Simulation summary

* Sc2Ag3Ge3 (Amm2): r²SCAN computed band gap 0.0 eV
* SrCuZnF7 (P21, monoclinic): r²SCAN formation energy -2.7 eV/atom
* BeScON (P3m1, trigonal): r²SCAN formation energy -2.4 eV/atom
* MnCo2Ir (Fm-3m): r²SCAN max. atomic moment 3.64 Bohr magnetons, Js 2.01 T, spin polarization ratio at the Fermi energy (absolute value) 55 %, energy advantage of parallel spin alignment over the best alternative arrangement 224 meV per magnetic atom
* Cu3MgSi4O12 (P2/m): r²SCAN+U density ρ 3.71 g/cm3, energy relative to competing phases 41 meV/atom
* Ti2VGa (Cmcm, orthorhombic): PBEsol shear modulus 56 GPa, Young's modulus of elasticity 148 GPa
* LiGeO2 (Pccn, orthorhombic): r²SCAN computed band gap 3.8 eV
* Cu3GeO5 (P2/m, monoclinic): r²SCAN volume per atom 10 Å^3/atom
* LiMg3BiTe2 (Pmn21, orthorhombic), light: sun, lifetime: 1, gap: HSE06, bands: semilocal: HSE06, with r²SCAN's spin-orbit correction computed energy gap of the cell's light-absorbing material 1.26 eV
* ScAl2N3 (Pnma, orthorhombic): r²SCAN density ρ 3.52 g/cm3, energy relative to competing phases 276 meV/atom, cohesive energy of the solid 5.80 eV/atom
* VPdCuP2 (P21/m): r²SCAN+rVV10 density ρ 7.00 g/cm3, energy relative to competing phases 34 meV/atom, cohesive energy of the solid 4.66 eV/atom, DOS at the Fermi level 0.53 per eV per atom
* VRu3Ge2(0001) surface (P-3m1, trigonal): r²SCAN work function Φ 4.5 eV
* Sr4SnO5 (P-1): r²SCAN density ρ 5.24 g/cm3, energy relative to competing phases 72 meV/atom, cohesive energy of the solid 5.10 eV/atom
* FeB-type TiSi (Pnma): PBEsol formation energy -0.8 eV/atom [experimental value: formation enthalpy = -159 kJ/mol, or -0.824 eV/atom]
* MoH2F8 (P21, monoclinic): r²SCAN+rVV10 shear modulus 10 GPa, Young's modulus of elasticity 25 GPa
* Na4WO5 (P-1, triclinic): r²SCAN density ρ 4.99 g/cm3
* aluminum orthoborate (Pbcn, orthorhombic): derived from r²SCAN and from diffusion Monte Carlo on cohesion (with LDA's fixed nodes) DMC cohesive energy density 0.815 eV/Å³
* InSi6 (P-3m1, trigonal): r²SCAN formation energy 0.0 eV/atom
* CoPdGe (Cmcm): r²SCAN max. atomic moment 1.65 Bohr magnetons, energy advantage of parallel spin alignment over the best alternative arrangement -56 meV per magnetic atom
* Ca5P3(100) surface (Pnma, orthorhombic): r²SCAN+rVV10 specific surface energy 0.7 J m⁻²
* BaY2Te4 (Pnma, orthorhombic), gap: HSE06, wavelength: 589, thickness: 500: r²SCAN computed Kane energy at the minimum direct band gap 0.00 eV
* thortveitite-type scandium pyrogermanate (C2/m, monoclinic): r²SCAN density ρ 4.20 g/cm3, cohesive energy of the solid 6.01 eV/atom
* Mn3Co(001) surface (P42/mnm, tetragonal): r²SCAN work function Φ 3.6 eV
* IrTa2O7 (C2/c, monoclinic): r²SCAN+rVV10 max. atomic moment 0.25 Bohr magnetons, Js 0.00 T, spin polarization ratio at the Fermi energy (absolute value) 0.00 %, energy advantage of parallel spin alignment over the best alternative arrangement -12 meV per magnetic atom
* SrCuSF (P4/nmm, tetragonal): HSE06 HSE06 bulk modulus 69 GPa, shear modulus (HSE06) 36 GPa, HSE06 Young's modulus 92 GPa
* layered LiMoO2 (R-3m): HSE06 formation energy -1.8 eV/atom
* ZnGaAsPo (R3m, rhombohedral): r²SCAN bulk modulus B 54 GPa
* ReTc3 (Pm-3n, cubic): PBEsol shear modulus 67 GPa, Young's modulus of elasticity 189 GPa
* Nb3N4 (C2/m), no spin: r²SCAN volume per atom 11 Å^3/atom
* Hf2TaC2N (P63mc): r²SCAN volume per atom 12 Å^3/atom
* Ti5Si4 (Pnma): r²SCAN volume per atom 15 Å^3/atom
* BaMo2O4 (P21212, orthorhombic): r²SCAN+U volume per atom 16 Å^3/atom